cristobalite-like GeSe2 (space group #122), Sb_{Ge} center, under the most favorable growth conditions for the defect by r2SCAN+rVV10 with HSE06 band edges → defect formation energy ΔHD,q (q = +1, EF = EV) 0.04 eV, defect formation energy ΔHD,q (q = 0, EF = EV) 1.08 eV, defect formation energy ΔHD,q (q = -1, EF = EV) 2.18 eV